Simulation summary

With PET-MAD-S 1.6+D3(BJ) (machine-learned potential), we obtain for β-silicon tetrabromide (+1.5% uniaxial strain along [001], other dimensions held) an energy relative to the unstrained cell of 0.285 meV/atom and a uniaxial stress, positive in tension of 0.170 GPa.
Calculations on cobalt aluminide (CoAl) in C2/m (+2% biaxial strain in the (010) plane) with PET-OMat-S (machine-learned potential) yield an energy relative to the unstrained cell of 7.352 meV/atom and a mean in-plane stress, positive in tension of 4.656 GPa.
With PET-OMAD-S (machine-learned potential), we obtain for ZnSiO3 in Ibam (-2.25% biaxial strain in the (001) plane) an energy relative to the unstrained cell of 1.392 meV/atom and a mean in-plane stress, positive in tension of -0.681 GPa.
Calculations on Ga7Te10 in R32 (+2.4% uniaxial strain along [1-100], other dimensions held) with DFT (PBEsol) yield an energy relative to the unstrained cell of 1.623 meV/atom and a uniaxial stress, positive in tension of 0.823 GPa.
With DFT (PBEsol), we obtain for MgHgSeTe in R3m (-3% uniaxial strain along [1-100]) an energy relative to the unstrained cell of 3.463 meV/atom and a uniaxial stress, positive in tension of -1.154 GPa.
With SevenNet-l3i5+D3(BJ) (machine-learned potential), we obtain for ilmenite-type ZnSnO3 in R-3 (+1% biaxial strain in the (10-10) plane, other dimensions held) an energy relative to the unstrained cell of 2.371 meV/atom and a mean in-plane stress, positive in tension of 3.167 GPa.
Calculations on TaW2 in Fmmm (+2.4% uniaxial strain along [001]) with EAM (force field) yield an energy relative to the unstrained cell of 9.440 meV/atom and a uniaxial stress, positive in tension of 7.701 GPa.
Calculations on SnCSi6 in P-42m (+0.75% uniaxial strain along [001]) with DFT-LDA yield an energy relative to the unstrained cell of 0.334 meV/atom and a uniaxial stress, positive in tension of 0.793 GPa.
With PET-OMat-S (machine-learned potential), we obtain for IrPtSi4 in P4/mmm (+4.5% shear strain between [100] and [001]) an energy relative to the unstrained cell of 1.933 meV/atom and a shear stress of 0.910 GPa.
Calculations on RbCuMnS2 in I-4m2 (-1% biaxial strain in the (100) plane) with SevenNet-l3i5 (machine-learned potential) yield an energy relative to the unstrained cell of 0.814 meV/atom and a mean in-plane stress, positive in tension of -0.598 GPa.
With MACE-MPA-0 (machine-learned potential), we obtain for BaSrMn2O6 in P-6m2 (-2.4% uniaxial strain along [1-100]) (remark: not the ground state) an energy relative to the unstrained cell of 3.456 meV/atom and a uniaxial stress, positive in tension of -3.382 GPa.
Calculations on InGaN2 in P3m1 (-1.5% biaxial strain in the (11-20) plane) with GFN1-xTB (tight binding) yield an energy relative to the unstrained cell of 3.380 meV/atom and a mean in-plane stress, positive in tension of -2.424 GPa.
Calculations on RuCu3Al8 in C222 (+2% biaxial strain in the (010) plane, other dimensions held) with DFT-LDA (remark: doubtful) yield an energy relative to the unstrained cell of 8.938 meV/atom.
With DFT (PBEsol), we obtain for B2 LuAu (+2% biaxial strain in the (001) plane) (remark: doubtful) an energy relative to the unstrained cell of 1.974 meV/atom.
Calculations on SnSi2 in Cm (+2.4% uniaxial strain along [100]) with PET-OMat-S (machine-learned potential) yield an energy relative to the unstrained cell of 4.224 meV/atom and a uniaxial stress, positive in tension of 2.257 GPa.
Calculations on MoAl12 in Im-3 (+0.75% shear strain between [110] and [001]) with PET-OMat-S (machine-learned potential) yield an energy relative to the unstrained cell of 0.143 meV/atom and a shear stress of 0.369 GPa.
Calculations on an isolated sheet of arsenic(III) sulfide (As2S3) (-1% uniaxial strain in its plane, at right angles to a shortest lattice vector) with PBEsol+D3 yield an energy relative to the unstrained cell of 0.487 meV/atom and a uniaxial stress, positive in tension of -0.327 N/m.
With DFT (PBEsol), we obtain for Mg2ZnO3 in P-3m1 (+1.5% biaxial strain in the (0001) plane, other dimensions held) an energy relative to the unstrained cell of 5.010 meV/atom and a mean in-plane stress, positive in tension of 5.868 GPa.
Calculations on Ga2AlAs3 in P3m1 (-1.5% biaxial strain in the (0001) plane) with GFN1-xTB (tight binding) yield an energy relative to the unstrained cell of 4.031 meV/atom and a mean in-plane stress, positive in tension of -1.941 GPa.
Calculations on Na2H4NiSe2O10 in P-1 (+1% biaxial strain in the (100) plane) with MACE-MPA-0 (machine-learned potential) yield an energy relative to the unstrained cell of 0.560 meV/atom and a mean in-plane stress, positive in tension of 0.779 GPa.
With rigid-ion Morse (force field), we obtain for ordered Ba0.5Ca0.5TiO3 in Fm-3m (+2.4% biaxial strain in the (001) plane, other dimensions held) an energy relative to the unstrained cell of 15.20 meV/atom and a mean in-plane stress, positive in tension of 7.814 GPa.
Calculations on YScAlN3 in Cm (+1% uniaxial strain along [010]) with PET-OMAD-S (machine-learned potential) yield an energy relative to the unstrained cell of 0.918 meV/atom and a uniaxial stress, positive in tension of 2.676 GPa.
With DFT (PBE), we obtain for Ba2ScTaO6 in Pmm2 (+3% uniaxial strain along [100]) an energy relative to the unstrained cell of 9.142 meV/atom and a uniaxial stress, positive in tension of 6.656 GPa.
Calculations on AuAg3 in Pmmn (-2.4% uniaxial strain along [010]) with EAM (force field) yield an energy relative to the unstrained cell of 4.265 meV/atom and a uniaxial stress, positive in tension of -3.397 GPa.
Calculations on β-silicon nitride (+2% biaxial strain in the (10-10) plane) with PET-OMat-S+D3(BJ) (machine-learned potential) yield an energy relative to the unstrained cell of 11.86 meV/atom and a mean in-plane stress, positive in tension of 8.865 GPa.
With DFT-LDA, we obtain for ordered Na0.75Li0.25S in P3m1 (-2% biaxial strain in the (0001) plane) an energy relative to the unstrained cell of 5.133 meV/atom and a mean in-plane stress, positive in tension of -1.977 GPa.
Calculations on an isolated sheet of BiSbI6 (-1% uniaxial strain along a shortest lattice vector) with DFT-LDA yield an energy relative to the unstrained cell of 0.277 meV/atom and a uniaxial stress, positive in tension of -0.155 N/m.
With r2SCAN meta-GGA, we obtain for molybdenum phosphide (MoP) in P6_3/mmc (-1.5% uniaxial strain along [1-100]) an energy relative to the unstrained cell of 3.038 meV/atom and a uniaxial stress, positive in tension of -4.507 GPa.
Calculations on Ga2CS in P3m1 (+3% biaxial strain in the (0001) plane) with PET-OMAD-S (machine-learned potential) yield an energy relative to the unstrained cell of 21.23 meV/atom and a mean in-plane stress, positive in tension of 6.708 GPa.
Calculations on ordered Zr0.25Ti0.75O2 in P-4m2 (-2.4% biaxial strain in the (110) plane) with GFN1-xTB (tight binding) yield an energy relative to the unstrained cell of 7.634 meV/atom and a mean in-plane stress, positive in tension of -4.759 GPa.
Calculations on ordered MgSn0.5Ge0.5O3 in R3 (+1.6% uniaxial strain along [1-100]) with MACE-MPA-0 (machine-learned potential) yield an energy relative to the unstrained cell of 1.991 meV/atom and a uniaxial stress, positive in tension of 3.650 GPa.
With PET-MAD-S 1.6 (machine-learned potential), we obtain for Mg3Zn3S5Se in P3m1 (-1.5% uniaxial strain along [11-20]) an energy relative to the unstrained cell of 1.096 meV/atom and a uniaxial stress, positive in tension of -1.101 GPa.